Computed values

Co2Zn3Si (Fd-3m, no. 227) by DFT-r2SCAN => states at the Fermi level per eV per atom of its element (Co 3d) 0.45, states at the Fermi level per eV per atom of its element (Zn 3d) 0.007, states at the Fermi level per eV per atom of its element (Si 3p) 0.17
PdSbO4 (Cmmm, no. 65) by DFT-r2SCAN => net moment 0.00 μB/atom
Cu2GeTeSe2 (Imm2, no. 44) by HSE06 + spin-orbit coupling => mean electron mass 0.27 m_e
KTl2NbO4 (Pmn21, no. 31) by DFT-HSE06 => computed band gap 2.95 eV
VCo2Pt6 (Fmmm, no. 69) by DFT-r2SCAN => magnetisation 0.35 T, spin polarisation at Fermi level -42 %
LiTl3Se2 (C2/m, no. 12) by r2SCAN+rVV10 => energy of formation -0.64 eV/atom
ZrTiO4 (I41/a, no. 88) by DFT-r2SCAN (remark: elastically unstable) => density 5.23 g/cm³; vs expt.: ZrTiO4 (orthorhombic, Pbcn): density = 5.15 g/cm³ (theoretical density from unit cell)
K2Ti(IO3)6 (R-3, no. 148) by r2SCAN shifted to the HSE06 gap => refractive index at long wavelengths 2.03, electronic permittivity 4.14, refractive index at 589 nm 2.10, birefringence at long wavelengths 0.046, birefringence at 589 nm 0.040, Abbe number 21